Relaxed structures from a DFT study of the ligand transfer F* + Al(CH3)3 → CH3* + AlF(CH3)2, which hands CH3 to a top Al atom (originally bonded to 2 O and 2 F; already with 1 CH3 in place of as many F) on fluorinated α-Al2O3(0001), with 10.2 F per nm²

They can include metastable forms and reference structures, such as a clean host or a free molecule. Learned potentials proposed many of the starting structures, and made any amorphous part.

A slab (Al57C4F27H12O70), relaxed in r2SCAN+rVV10 with the first 42 atoms held:
170
Lattice="12.5758 0 0 -6.2879 10.891 0 0 0 27.5" pbc="T T F"
F 8.126 1.446 6.001
F 3.639 3.002 6.001
F -0.848 4.56 6
F 7.23 6.113 6.001
F 2.74 7.672 6
F -1.755 9.225 6
F 6.331 10.783 6
Al 0.031 0.167 7.603
Al 8.114 1.724 7.604
Al 3.624 3.28 7.603
Al -0.867 4.836 7.604
Al 7.217 6.391 7.604
Al 2.726 7.947 7.604
Al -1.766 9.503 7.603
F 8.436 0.029 8.319
F 3.944 1.584 8.319
F -0.547 3.14 8.318
F 7.538 4.697 8.318
F 3.046 6.253 8.318
F -1.445 7.808 8.318
F 6.639 9.364 8.318
O 11.106 0.622 8.385
O 1.325 1.072 8.357
O 6.614 2.178 8.385
O 9.409 2.628 8.357
O 2.123 3.734 8.385
O 4.918 4.184 8.357
O -2.368 5.29 8.385
O 0.427 5.74 8.357
O 5.716 6.846 8.385
O -4.065 7.295 8.357
O 1.225 8.402 8.385
O 4.02 8.852 8.357
O -3.267 9.957 8.384
O -0.472 10.407 8.357
Al 5.508 1.033 9.221
Al 1.017 2.589 9.221
Al 9.102 4.145 9.221
Al 4.61 5.701 9.221
Al 0.118 7.257 9.221
Al -4.372 8.813 9.221
Al 3.712 10.369 9.221
Al 2.665 0.471 9.545
Al 10.745 2.024 9.544
Al 6.254 3.581 9.544
Al 1.765 5.137 9.539
Al -2.728 6.692 9.542
Al 5.359 8.25 9.541
Al 0.865 9.807 9.543
O 4.29 0.105 10.47
O 6.814 0.52 10.489
O 9.608 0.898 10.471
O -0.201 1.663 10.47
O 2.322 2.083 10.487
O 5.118 2.453 10.463
O 7.882 3.223 10.465
O 10.407 3.634 10.483
O 0.628 4.012 10.466
O 3.384 4.787 10.455
O 5.918 5.201 10.479
O 8.712 5.568 10.468
O -1.1 6.332 10.468
O 1.421 6.751 10.491
O 4.221 7.129 10.467
O 6.986 7.892 10.468
O -3.066 8.306 10.491
O -0.269 8.677 10.469
O 2.492 9.444 10.471
O 5.018 9.861 10.49
O -4.759 10.235 10.471
Al 0.018 0.01 11.298
Al 8.092 1.569 11.307
Al 3.612 3.13 11.295
Al -0.886 4.67 11.285
Al 7.2 6.231 11.293
Al 2.71 7.791 11.292
Al -1.778 9.345 11.296
Al 5.375 1.032 11.834
Al 0.894 2.575 11.823
Al 8.953 4.135 11.824
Al 4.479 5.707 11.81
Al -0.011 7.251 11.815
Al -4.502 8.814 11.821
Al 3.578 10.37 11.819
O 11.155 0.51 12.633
O 3.86 1.687 12.641
O 6.674 2.064 12.614
O 9.185 2.484 12.649
O -0.626 3.241 12.648
O 2.172 3.621 12.628
O 4.685 4.069 12.604
O -2.323 5.173 12.619
O 2.965 6.371 12.647
O 5.763 6.75 12.627
O 8.289 7.154 12.647
O 1.268 8.293 12.642
O -3.215 9.849 12.645
O 8.357 0.136 12.663
O 1.11 0.924 12.661
O 7.446 4.806 12.656
O 0.205 5.595 12.655
O -1.521 7.909 12.654
O 3.796 8.715 12.658
O 6.563 9.474 12.657
O -0.694 10.254 12.66
Al 2.769 0.572 13.617
Al 10.8 2.115 13.576
Al 6.283 3.671 13.607
Al 1.845 5.223 13.561
Al -2.67 6.781 13.559
Al 5.427 8.352 13.581
Al 0.934 9.919 13.578
Al 12.472 0.011 13.889
Al 7.923 1.56 13.913
Al 3.511 3.113 13.893
Al -1.019 4.646 13.869
Al 7.066 6.23 13.884
Al 2.587 7.786 13.885
Al -1.914 9.339 13.89
F 5.087 2.697 14.631
O 2.38 1.978 14.738
O 10.456 3.522 14.733
O 5.965 5.119 14.741
O 1.486 6.633 14.743
O -3.007 8.177 14.734
O 5.067 9.761 14.744
O 6.845 0.404 14.769
F 9.532 1.015 14.794
O -0.422 1.521 14.768
O 7.668 3.086 14.765
F 0.546 4.124 14.806
O 3.164 4.638 14.751
F 8.639 5.68 14.801
O -1.345 6.15 14.754
F 4.141 7.238 14.811
O 6.771 7.752 14.764
F -0.351 8.717 14.824
O 2.267 9.289 14.781
F -4.837 10.344 14.825
O -2.191 10.816 14.825
Al -0.04 7.041 15.43
Al 0.878 2.431 15.503
Al 8.956 3.987 15.504
Al 4.459 5.528 15.514
Al -4.505 8.651 15.503
Al 3.562 10.224 15.501
Al 5.413 0.601 15.881
H 0.523 9.858 16.667
H 4.097 2.574 16.907
F 0.875 2.707 17.113
F 8.95 4.241 17.118
F 4.415 5.798 17.124
F -0.138 7.105 17.11
F -4.435 8.906 17.116
H -1.285 9.646 17.149
F 3.477 10.542 17.101
C 4.985 1.996 17.179
H 5.809 2.712 17.284
C -0.261 9.926 17.415
H 2.661 7.973 17.721
H -0.171 10.76 18.101
H 4.792 1.597 18.177
Al 0.256 8.31 18.574
C 2.175 8.021 18.703
H 2.408 7.075 19.202
H 2.694 8.81 19.253
H -2.091 7.873 19.517
C -1.073 7.877 19.92
H -0.898 6.896 20.369
H -1.066 8.6 20.741

A slab (Al57C4F27H12O70), relaxed in r2SCAN+rVV10 with the first 42 atoms held:
170
Lattice="12.5758 0 0 -6.2879 10.891 0 0 0 27.5" pbc="T T F"
F 8.126 1.446 6.001
F 3.639 3.002 6.001
F -0.848 4.56 6
F 7.23 6.113 6.001
F 2.74 7.672 6
F -1.755 9.225 6
F 6.331 10.783 6
Al 0.031 0.167 7.603
Al 8.114 1.724 7.604
Al 3.624 3.28 7.603
Al -0.867 4.836 7.604
Al 7.217 6.391 7.604
Al 2.726 7.947 7.604
Al -1.766 9.503 7.603
F 8.436 0.029 8.319
F 3.944 1.584 8.319
F -0.547 3.14 8.318
F 7.538 4.697 8.318
F 3.046 6.253 8.318
F -1.445 7.808 8.318
F 6.639 9.364 8.318
O 11.106 0.622 8.385
O 1.325 1.072 8.357
O 6.614 2.178 8.385
O 9.409 2.628 8.357
O 2.123 3.734 8.385
O 4.918 4.184 8.357
O -2.368 5.29 8.385
O 0.427 5.74 8.357
O 5.716 6.846 8.385
O -4.065 7.295 8.357
O 1.225 8.402 8.385
O 4.02 8.852 8.357
O -3.267 9.957 8.384
O -0.472 10.407 8.357
Al 5.508 1.033 9.221
Al 1.017 2.589 9.221
Al 9.102 4.145 9.221
Al 4.61 5.701 9.221
Al 0.118 7.257 9.221
Al -4.372 8.813 9.221
Al 3.712 10.369 9.221
Al 2.66 0.469 9.545
Al 10.746 2.025 9.544
Al 6.256 3.581 9.54
Al 1.763 5.137 9.543
Al -2.725 6.694 9.542
Al 5.358 8.251 9.542
Al 0.867 9.807 9.544
O 4.289 0.108 10.468
O 6.813 0.527 10.484
O 9.611 0.898 10.464
O -0.202 1.667 10.469
O 2.32 2.079 10.486
O 5.118 2.456 10.465
O 7.878 3.229 10.456
O 10.409 3.643 10.481
O 0.627 4.012 10.47
O 3.389 4.777 10.467
O 5.913 5.195 10.488
O 8.713 5.572 10.467
O -1.099 6.334 10.469
O 1.424 6.75 10.491
O 4.222 7.123 10.468
O 6.985 7.889 10.471
O -3.066 8.305 10.489
O -0.268 8.678 10.469
O 2.494 9.441 10.469
O 5.018 9.856 10.49
O -4.765 10.233 10.472
Al 0.009 0.012 11.305
Al 8.101 1.573 11.295
Al 3.606 3.117 11.288
Al -0.884 4.675 11.296
Al 7.201 6.233 11.293
Al 2.714 7.789 11.292
Al -1.78 9.346 11.296
Al 5.383 1.026 11.823
Al 0.874 2.581 11.827
Al 8.97 4.147 11.813
Al 4.48 5.694 11.816
Al -0.011 7.256 11.821
Al -4.506 8.811 11.821
Al 3.579 10.368 11.829
O 8.35 0.132 12.633
O 11.167 0.505 12.62
O 3.864 1.692 12.644
O 6.665 2.066 12.624
O 9.18 2.508 12.612
O 2.167 3.621 12.627
O 4.694 4.041 12.645
O 7.458 4.81 12.648
O -2.321 5.191 12.63
O 2.967 6.36 12.649
O 5.763 6.738 12.63
O 1.274 8.296 12.642
O -3.219 9.846 12.632
O 1.104 0.927 12.657
O -0.636 3.246 12.662
O 0.205 5.598 12.653
O 8.29 7.156 12.658
O -1.521 7.919 12.657
O 3.798 8.706 12.663
O 6.561 9.47 12.668
O -0.691 10.26 12.651
Al 2.732 0.568 13.577
Al 10.774 2.109 13.608
Al 6.324 3.666 13.571
Al 1.832 5.229 13.568
Al -2.657 6.796 13.578
Al 5.426 8.348 13.579
Al 0.951 9.917 13.592
Al 12.433 0.007 13.905
Al 7.991 1.554 13.892
Al 3.483 3.105 13.879
Al -1.016 4.671 13.886
Al 7.072 6.221 13.883
Al 2.577 7.782 13.882
Al -1.906 9.35 13.889
F 9.571 1.108 14.64
O 6.868 0.418 14.733
O 2.376 1.974 14.737
O 10.458 3.555 14.745
O 5.971 5.079 14.728
O 1.482 6.633 14.737
O -3.016 8.203 14.743
O -0.418 1.524 14.775
F 5.047 2.578 14.786
O 7.657 3.077 14.754
F 0.552 4.126 14.814
O 3.161 4.617 14.756
F 8.633 5.678 14.822
O -1.316 6.192 14.769
F 4.147 7.196 14.805
O 6.758 7.73 14.771
F -0.346 8.791 14.817
O 2.286 9.279 14.806
O 5.063 9.744 14.776
F -4.845 10.345 14.819
O -2.215 10.86 14.761
Al 0.874 2.434 15.501
Al 8.947 3.973 15.506
Al 4.466 5.499 15.493
Al -0.019 7.103 15.499
Al -4.526 8.656 15.496
Al 5.373 0.861 15.571
Al 3.62 9.889 15.789
F 9.578 0.365 16.87
F 0.876 2.676 17.119
F 8.907 4.179 17.129
F 4.468 5.646 17.122
F 0.034 7.395 17.11
H 3.139 7.868 17.129
H 4.885 8.176 17.081
F -4.603 8.899 17.114
C 3.919 8.602 17.362
C 5.358 1.159 17.465
H 4.421 1.619 17.792
H 6.172 1.821 17.774
H 5.468 0.229 18.028
H 6.221 10.723 18.254
H 3.953 8.472 18.457
Al 3.682 10.484 18.484
C 11.751 0.167 18.97
H 11.828 1.257 19.023
H 1.273 9.788 18.962
C 2.039 10.358 19.497
H 7.904 0.452 19.713
H 5.771 10.67 19.946
H 2.189 9.863 20.46

A slab (Al57C4F27H12O70), relaxed in r2SCAN+rVV10 with the first 42 atoms held:
170
Lattice="12.5758 0 0 -6.2879 10.891 0 0 0 27.5" pbc="T T F"
F 8.126 1.446 6.001
F 3.639 3.002 6.001
F -0.848 4.56 6
F 7.23 6.113 6.001
F 2.74 7.672 6
F -1.755 9.225 6
F 6.331 10.783 6
Al 0.031 0.167 7.603
Al 8.114 1.724 7.604
Al 3.624 3.28 7.603
Al -0.867 4.836 7.604
Al 7.217 6.391 7.604
Al 2.726 7.947 7.604
Al -1.766 9.503 7.603
F 8.436 0.029 8.319
F 3.944 1.584 8.319
F -0.547 3.14 8.318
F 7.538 4.697 8.318
F 3.046 6.253 8.318
F -1.445 7.808 8.318
F 6.639 9.364 8.318
O 11.106 0.622 8.385
O 1.325 1.072 8.357
O 6.614 2.178 8.385
O 9.409 2.628 8.357
O 2.123 3.734 8.385
O 4.918 4.184 8.357
O -2.368 5.29 8.385
O 0.427 5.74 8.357
O 5.716 6.846 8.385
O -4.065 7.295 8.357
O 1.225 8.402 8.385
O 4.02 8.852 8.357
O -3.267 9.957 8.384
O -0.472 10.407 8.357
Al 5.508 1.033 9.221
Al 1.017 2.589 9.221
Al 9.102 4.145 9.221
Al 4.61 5.701 9.221
Al 0.118 7.257 9.221
Al -4.372 8.813 9.221
Al 3.712 10.369 9.221
Al 2.663 0.47 9.543
Al 10.747 2.025 9.54
Al 6.255 3.58 9.544
Al 1.766 5.138 9.541
Al -2.727 6.695 9.542
Al 5.359 8.251 9.543
Al 0.863 9.804 9.545
O 4.289 0.111 10.467
O 6.813 0.523 10.485
O 9.61 0.899 10.466
O -0.207 1.672 10.456
O 2.324 2.088 10.48
O 5.118 2.456 10.468
O 7.882 3.222 10.467
O 10.405 3.638 10.488
O 0.628 4.016 10.466
O 3.392 4.78 10.468
O 5.915 5.195 10.49
O 8.713 5.567 10.469
O -1.1 6.333 10.471
O 1.425 6.749 10.491
O 4.223 7.124 10.471
O 6.986 7.885 10.47
O -3.066 8.3 10.489
O -0.274 8.676 10.472
O 2.492 9.442 10.471
O 5.016 9.862 10.486
O -4.761 10.233 10.463
Al 0.019 0.017 11.292
Al 8.096 1.562 11.291
Al 3.608 3.119 11.296
Al -0.884 4.677 11.292
Al 7.205 6.232 11.292
Al 2.711 7.79 11.296
Al -1.788 9.348 11.305
Al 5.364 1.025 11.829
Al 0.888 2.592 11.812
Al 8.968 4.138 11.819
Al 4.48 5.7 11.82
Al -0.016 7.256 11.821
Al -4.505 8.812 11.829
Al 3.585 10.362 11.82
O 8.359 0.133 12.65
O 11.154 0.51 12.629
O 1.095 0.952 12.612
O 6.662 2.065 12.621
O 9.187 2.482 12.649
O -0.625 3.256 12.645
O 2.17 3.635 12.628
O 4.696 4.046 12.647
O -2.322 5.181 12.631
O 5.765 6.742 12.642
O 1.271 8.291 12.636
O 6.553 9.47 12.633
O -3.207 9.839 12.619
O -0.695 10.259 12.649
O 3.853 1.692 12.654
O 7.456 4.802 12.652
O 0.204 5.6 12.657
O 2.97 6.364 12.659
O 8.29 7.15 12.663
O -1.524 7.914 12.669
O 3.801 8.707 12.66
Al 2.699 0.554 13.612
Al 10.82 2.117 13.563
Al 6.314 3.669 13.578
Al 1.834 5.238 13.578
Al -2.658 6.793 13.58
Al 5.448 8.36 13.59
Al 0.924 9.905 13.578
Al 12.491 0.005 13.887
Al 7.96 1.548 13.882
Al 3.481 3.113 13.886
Al -1.012 4.667 13.883
Al 7.068 6.225 13.882
Al 2.583 7.789 13.889
Al -1.94 9.346 13.907
F -4.801 10.445 14.64
O 6.86 0.414 14.732
O 2.373 2 14.742
O 10.462 3.521 14.726
O 5.972 5.082 14.739
O 1.473 6.645 14.746
O 5.079 9.758 14.74
F 9.531 1.01 14.811
O -0.429 1.524 14.754
F 5.051 2.584 14.783
O 7.655 3.061 14.758
F 0.546 4.122 14.821
O 3.172 4.636 14.765
F 8.639 5.642 14.806
O -1.327 6.173 14.773
F 4.142 7.235 14.827
O 6.779 7.73 14.8
O -3.019 8.187 14.782
F -0.351 8.788 14.815
O 2.273 9.298 14.769
O -2.208 10.864 14.768
Al 0.865 2.419 15.505
Al 8.959 3.944 15.492
Al 4.468 5.542 15.498
Al -0.036 7.101 15.498
Al 3.572 10.213 15.498
Al 5.369 0.863 15.576
Al -4.464 8.333 15.791
F -4.737 9.714 16.87
F 0.854 2.634 17.127
F 8.95 4.094 17.122
F 4.519 5.786 17.117
H 7.572 6.272 17.133
H -3.268 6.634 17.089
F -0.126 7.359 17.113
F 3.56 10.456 17.115
C 8.325 7.032 17.364
C 5.366 1.182 17.467
H 6.119 1.924 17.747
H 4.397 1.551 17.815
H 5.589 0.276 18.037
H 5.392 8.025 18.349
H 8.401 6.921 18.459
Al -4.77 8.861 18.49
H -2.273 9.205 18.907
C 5.96 8.671 19.025
H 5.446 9.637 19.046
C -3.192 9.42 19.461
H -3.202 10.494 19.665
H 5.864 8.239 20.025
H -3.102 8.917 20.428

A slab (Al57C4F27H12O70), relaxed in r2SCAN+rVV10 with the first 42 atoms held:
170
Lattice="12.5758 0 0 -6.2879 10.891 0 0 0 27.5" pbc="T T F"
F 8.126 1.446 6.001
F 3.639 3.002 6.001
F -0.848 4.56 6
F 7.23 6.113 6.001
F 2.74 7.672 6
F -1.755 9.225 6
F 6.331 10.783 6
Al 0.031 0.167 7.603
Al 8.114 1.724 7.604
Al 3.624 3.28 7.603
Al -0.867 4.836 7.604
Al 7.217 6.391 7.604
Al 2.726 7.947 7.604
Al -1.766 9.503 7.603
F 8.436 0.029 8.319
F 3.944 1.584 8.319
F -0.547 3.14 8.318
F 7.538 4.697 8.318
F 3.046 6.253 8.318
F -1.445 7.808 8.318
F 6.639 9.364 8.318
O 11.106 0.622 8.385
O 1.325 1.072 8.357
O 6.614 2.178 8.385
O 9.409 2.628 8.357
O 2.123 3.734 8.385
O 4.918 4.184 8.357
O -2.368 5.29 8.385
O 0.427 5.74 8.357
O 5.716 6.846 8.385
O -4.065 7.295 8.357
O 1.225 8.402 8.385
O 4.02 8.852 8.357
O -3.267 9.957 8.384
O -0.472 10.407 8.357
Al 5.508 1.033 9.221
Al 1.017 2.589 9.221
Al 9.102 4.145 9.221
Al 4.61 5.701 9.221
Al 0.118 7.257 9.221
Al -4.372 8.813 9.221
Al 3.712 10.369 9.221
Al 2.663 0.472 9.542
Al 10.748 2.027 9.544
Al 6.253 3.58 9.546
Al 1.764 5.137 9.543
Al -2.727 6.693 9.54
Al 5.357 8.248 9.543
Al 0.868 9.806 9.541
O 4.289 0.11 10.47
O 6.814 0.526 10.488
O 9.613 0.9 10.47
O -0.201 1.662 10.469
O 2.322 2.077 10.488
O 5.116 2.454 10.472
O 7.883 3.22 10.469
O 10.406 3.639 10.485
O 0.628 4.01 10.463
O 3.391 4.779 10.467
O 5.915 5.191 10.486
O 8.711 5.567 10.467
O -1.106 6.34 10.456
O 1.426 6.755 10.481
O 4.221 7.124 10.47
O 6.984 7.888 10.469
O -3.069 8.306 10.489
O -0.27 8.684 10.467
O 2.495 9.446 10.469
O 5.017 9.862 10.491
O -4.761 10.234 10.467
Al 0.02 0.01 11.292
Al 8.1 1.566 11.297
Al 3.601 3.124 11.305
Al -0.881 4.684 11.291
Al 7.199 6.228 11.291
Al 2.709 7.787 11.296
Al -1.781 9.347 11.293
Al 5.373 1.033 11.824
Al 0.886 2.588 11.829
Al 8.973 4.137 11.822
Al 4.467 5.693 11.826
Al -0.011 7.261 11.81
Al -4.502 8.807 11.818
Al 3.582 10.367 11.82
O 11.155 0.516 12.64
O 6.664 2.069 12.629
O -0.634 3.245 12.632
O 2.184 3.617 12.618
O -2.321 5.179 12.629
O 0.196 5.62 12.61
O 5.761 6.733 12.628
O 8.289 7.148 12.65
O -1.522 7.924 12.645
O 1.273 8.302 12.628
O -3.221 9.849 12.631
O 8.361 0.139 12.654
O 1.104 0.927 12.664
O 3.862 1.693 12.664
O 9.19 2.484 12.657
O 4.695 4.042 12.652
O 7.457 4.8 12.655
O 2.958 6.359 12.661
O 3.8 8.708 12.653
O 6.561 9.471 12.65
O -0.695 10.267 12.652
Al 2.736 0.571 13.587
Al 10.833 2.134 13.588
Al 6.309 3.672 13.584
Al 1.795 5.22 13.605
Al -2.649 6.787 13.562
Al 5.425 8.343 13.57
Al 0.933 9.909 13.578
Al 12.46 0.003 13.882
Al 7.966 1.562 13.889
Al 3.455 3.116 13.907
Al -0.985 4.67 13.886
Al 7.071 6.216 13.881
Al 2.576 7.782 13.886
Al -1.909 9.343 13.885
F 0.591 4.217 14.635
O 6.86 0.419 14.734
O 10.469 3.533 14.737
O 5.967 5.086 14.74
O 1.472 6.665 14.742
O -3.01 8.19 14.724
O 5.074 9.746 14.737
F 9.534 1.012 14.818
O -0.413 1.504 14.799
O 2.363 1.971 14.781
F 5.043 2.576 14.796
O 7.663 3.074 14.769
O 3.174 4.635 14.771
F 8.631 5.675 14.82
O -1.327 6.189 14.753
F 4.145 7.235 14.821
O 6.758 7.729 14.759
F -0.35 8.79 14.815
O 2.276 9.301 14.767
F -4.837 10.312 14.807
O -2.221 10.85 14.77
Al 8.964 3.984 15.499
Al 4.463 5.541 15.504
Al -0.036 7.089 15.505
Al -4.512 8.615 15.492
Al 3.571 10.212 15.496
Al 5.365 0.86 15.571
Al 0.914 2.125 15.786
F 0.534 3.49 16.857
H 2.134 0.431 17.047
F 8.959 4.196 17.121
F 4.445 5.743 17.127
F -0.068 7.331 17.123
F -4.498 8.792 17.119
F 3.61 10.482 17.111
H 0.407 0.08 17.193
C 1.172 0.843 17.368
C 5.331 1.139 17.469
H 4.408 1.625 17.801
H 6.16 1.771 17.8
H 5.41 0.197 18.018
H 10.81 1.708 18.422
H 1.314 0.759 18.459
Al 0.604 2.669 18.488
H 2.983 3.603 18.72
C -1.206 2.367 19.092
H -1.763 3.306 19.152
C 2.163 3.36 19.403
H 1.925 4.285 19.936
H 11.335 1.911 20.085
H 2.561 2.665 20.148

A slab (Al57C4F27H12O70), relaxed in r2SCAN+rVV10 with the first 42 atoms held:
170
Lattice="12.5758 0 0 -6.2879 10.891 0 0 0 27.5" pbc="T T F"
F 8.126 1.446 6.001
F 3.639 3.002 6.001
F -0.848 4.56 6
F 7.23 6.113 6.001
F 2.74 7.672 6
F -1.755 9.225 6
F 6.331 10.783 6
Al 0.031 0.167 7.603
Al 8.114 1.724 7.604
Al 3.624 3.28 7.603
Al -0.867 4.836 7.604
Al 7.217 6.391 7.604
Al 2.726 7.947 7.604
Al -1.766 9.503 7.603
F 8.436 0.029 8.319
F 3.944 1.584 8.319
F -0.547 3.14 8.318
F 7.538 4.697 8.318
F 3.046 6.253 8.318
F -1.445 7.808 8.318
F 6.639 9.364 8.318
O 11.106 0.622 8.385
O 1.325 1.072 8.357
O 6.614 2.178 8.385
O 9.409 2.628 8.357
O 2.123 3.734 8.385
O 4.918 4.184 8.357
O -2.368 5.29 8.385
O 0.427 5.74 8.357
O 5.716 6.846 8.385
O -4.065 7.295 8.357
O 1.225 8.402 8.385
O 4.02 8.852 8.357
O -3.267 9.957 8.384
O -0.472 10.407 8.357
Al 5.508 1.033 9.221
Al 1.017 2.589 9.221
Al 9.102 4.145 9.221
Al 4.61 5.701 9.221
Al 0.118 7.257 9.221
Al -4.372 8.813 9.221
Al 3.712 10.369 9.221
Al 2.66 0.469 9.544
Al 10.746 2.025 9.543
Al 6.256 3.581 9.54
Al 1.763 5.136 9.543
Al -2.725 6.694 9.541
Al 5.358 8.251 9.542
Al 0.867 9.807 9.543
O 4.289 0.108 10.468
O 6.813 0.527 10.484
O 9.611 0.898 10.464
O -0.202 1.667 10.469
O 2.32 2.08 10.486
O 5.118 2.455 10.464
O 7.878 3.229 10.456
O 10.409 3.643 10.481
O 0.627 4.012 10.469
O 3.389 4.777 10.467
O 5.913 5.195 10.488
O 8.713 5.572 10.467
O -1.099 6.334 10.469
O 1.424 6.75 10.491
O 4.222 7.123 10.468
O 6.984 7.889 10.471
O -3.067 8.305 10.489
O -0.269 8.678 10.469
O 2.494 9.441 10.469
O 5.018 9.856 10.49
O -4.765 10.233 10.472
Al 0.009 0.012 11.305
Al 8.101 1.573 11.294
Al 3.606 3.117 11.288
Al -0.884 4.674 11.296
Al 7.201 6.233 11.293
Al 2.713 7.79 11.291
Al -1.78 9.346 11.295
Al 5.382 1.026 11.822
Al 0.874 2.58 11.827
Al 8.969 4.147 11.813
Al 4.48 5.695 11.816
Al -0.012 7.256 11.82
Al -4.507 8.812 11.821
Al 3.579 10.368 11.829
O 8.35 0.132 12.633
O 11.167 0.506 12.62
O 3.864 1.692 12.644
O 6.666 2.066 12.624
O 9.18 2.507 12.612
O 2.167 3.621 12.627
O 4.694 4.041 12.644
O 7.457 4.81 12.648
O -2.322 5.19 12.63
O 2.967 6.36 12.649
O 5.763 6.738 12.631
O 1.273 8.296 12.642
O -3.22 9.846 12.632
O 1.104 0.927 12.657
O -0.636 3.246 12.662
O 0.205 5.597 12.652
O 8.289 7.156 12.658
O -1.521 7.919 12.657
O 3.798 8.706 12.663
O 6.56 9.47 12.669
O -0.691 10.26 12.651
Al 2.732 0.568 13.577
Al 10.774 2.109 13.608
Al 6.325 3.666 13.571
Al 1.831 5.229 13.568
Al -2.657 6.797 13.578
Al 5.425 8.348 13.58
Al 0.951 9.917 13.592
Al 12.433 0.007 13.907
Al 7.991 1.554 13.892
Al 3.484 3.105 13.879
Al -1.017 4.671 13.886
Al 7.073 6.221 13.884
Al 2.577 7.781 13.881
Al -1.906 9.35 13.887
F 9.572 1.107 14.642
O 6.868 0.418 14.732
O 2.377 1.974 14.736
O 10.458 3.555 14.745
O 5.97 5.079 14.727
O 1.481 6.633 14.737
O -3.016 8.203 14.743
O -0.417 1.524 14.777
F 5.046 2.578 14.785
O 7.657 3.077 14.753
F 0.552 4.127 14.812
O 3.161 4.617 14.756
F 8.632 5.678 14.824
O -1.317 6.192 14.769
F 4.147 7.196 14.805
O 6.758 7.73 14.773
F -0.347 8.791 14.817
O 2.284 9.278 14.805
O 5.06 9.745 14.776
F -4.846 10.345 14.821
O -2.215 10.86 14.76
Al 0.876 2.435 15.502
Al 8.947 3.973 15.507
Al 4.466 5.499 15.492
Al -0.021 7.103 15.498
Al -4.525 8.656 15.497
Al 5.373 0.861 15.569
Al 3.616 9.891 15.788
F 9.558 0.361 16.873
F 0.885 2.687 17.117
F 8.909 4.176 17.13
F 4.469 5.645 17.122
F 0.029 7.394 17.109
H 3.142 7.866 17.123
H 4.888 8.181 17.078
F -4.599 8.9 17.115
C 3.919 8.602 17.359
C 5.358 1.158 17.464
H 4.407 1.587 17.795
H 6.151 1.845 17.771
H 5.5 0.231 18.026
H 6.215 10.737 18.234
H 3.951 8.468 18.454
Al 3.678 10.48 18.483
C 11.748 0.164 18.961
H 11.817 1.253 19.029
H 1.276 9.774 18.992
C 2.047 10.35 19.514
H 7.91 0.442 19.733
H 5.777 10.657 19.929
H 2.213 9.858 20.476
